Within DFT (PBEsol), trigonal KLiZrF₆ (P312, No. 149) is found to have an E_f of -3.4 eV/atom.
Within DFT (PBEsol), orthorhombic TiIrRuCu (Pmmm, No. 47) is found to have an E_f of -0.4 eV/atom.
tetragonal ZnCd₂HgS₄ (P4̄2m, No. 111) was studied in r2SCAN meta-GGA, where its E_f equals -0.7 eV/atom.
Within PET-MAD-S 1.6 (machine-learned potential), tetragonal Zr₂TaNbGe₂ (P4̄m2, No. 115) is found to have an E_f of -0.7 eV/atom.
Within MS0, Pd3MgCu2 (P-3m1) (remark: doubtful: it includes the strain energy of another functional's geometry) is found to have an E_f of -0.2 eV/atom.
trigonal YScAu₂Ge₂ (P3m1, No. 156) was studied in r2SCAN meta-GGA, where its E_f equals -0.9 eV/atom.
tetragonal ZrCu₂Sn₂ (I4/mmm, No. 139) was studied in MACE-MPA-0 (machine-learned potential), where its E_f equals -0.1 eV/atom.
Within r2SCAN meta-GGA, In2AlN2P (P3m1) is found to have an E_f of -0.3 eV/atom.
triclinic Ge₃Se₂S (P1̄, No. 2) was studied in DFT-LDA (remark: doubtful: it includes the strain energy of another functional's geometry), where its E_f equals -0.3 eV/atom.
Within N12, monoclinic Ag₂MnInO₄ (C2/m, No. 12) (remark: doubtful: it includes the strain energy of another functional's geometry) is found to have an E_f of -1.0 eV/atom.
orthorhombic CdY₃N (Pmmm, No. 47) was studied in DFT (PBEsol), where its E_f equals -0.9 eV/atom.
cubic LiAg₃O₂ (Pn3̄m, No. 224) was studied in HSE06 hybrid DFT (remark: doubtful: it includes the strain energy of another functional's geometry), where its E_f equals -0.2 eV/atom.
Within DFT-LDA, hexagonal VIrMn (P6₃/mmc, No. 194) (remark: doubtful: it includes the strain energy of another functional's geometry) is found to have an E_f of -0.3 eV/atom.
Within DFT (PBEsol), ZrTiCo6Al4 (I4/mmm) is found to have an E_f of -0.5 eV/atom.
rhombohedral VMoC₂ (R3m, No. 160) was studied in r2SCAN+SOC, where its E_f equals -0.4 eV/atom.
Within r2SCAN meta-GGA, orthorhombic BaSnF₄ (Amm2, No. 38) is found to have an E_f of -3.3 eV/atom.
orthorhombic Sr₂PdO₄ (Cmmm, No. 65) was studied in AM05, where its E_f equals -1.8 eV/atom.
Within DFT (PBEsol), Ba2CuSi (R3m) is found to have an E_f of -0.3 eV/atom.
In5N4As (Imm2) was studied in PET-OMat-S (machine-learned potential), where its E_f equals 0.1 eV/atom.
Within r2SCAN meta-GGA, tetragonal CaCu₃Si (I4mm, No. 107) is found to have an E_f of -0.2 eV/atom.
tetragonal Ru₂CoAl₃ (P4/mmm, No. 123) was studied in OFR2, where its E_f equals -0.6 eV/atom.
Within DFT-LDA, cubic Zr₄BN₃ (Pm3̄m, No. 221) is found to have an E_f of -1.8 eV/atom.
Cd2MgSeTe2 (Imm2) was studied in DFT (PBEsol), where its E_f equals -0.6 eV/atom.
Within HSE06 hybrid DFT, tetragonal TiCuAl₆ (P4/mmm, No. 123) is found to have an E_f of -0.2 eV/atom.